DFT results

## CuRh2Al [Fm-3m, cubic]
hybrid DFT (HSE06) results
computed electronic band gap: 0.00 eV

## TaBiO5 [C2/c]
DD-r2SCANH results
computed electronic band gap: 3.77 eV

## BaSrMgAs2 [Cmc21, orthorhombic], at 1 GPa
DFT (PBEsol) results
computed electronic band gap: 0.83 eV

## BaNi3Zn2 [P6/mmm, hexagonal]
TM results
computed electronic band gap: 0.00 eV

## InNbO4 [I41md, tetragonal]
hybrid DFT (HSE06) results
computed electronic band gap: 3.75 eV

## ordered Sn0.25Ge0.75Te2 [P-4, tetragonal]
hybrid DFT (HSE06) results
computed electronic band gap: 0.51 eV

## Cd3ZnSe3Te [Cm, monoclinic], at 4.5 GPa
hybrid DFT (HSE06) results
computed electronic band gap: 1.52 eV

## AgBS2 [C2/m, monoclinic]
HISS results
computed electronic band gap: 0.00 eV

## Sc3LiIn3Si2 [P-62m, hexagonal], in the unit cell of Sc3CuIn3Si2
r2SCAN+D3(BJ)-ATM+SOC results
computed electronic band gap: 0.00 eV

## Pb3HgSnS5 [R3m, rhombohedral]
LC-ωPBE results
computed electronic band gap: 4.48 eV

## ordered Sn0.5Ge0.2Si0.3 [R3m, rhombohedral]
rev-vdW-DF2 results
computed electronic band gap: 0.00 eV

## Ca3BAsO3 [P63/mmc]
hybrid DFT (HSE06) results
computed electronic band gap: 3.06 eV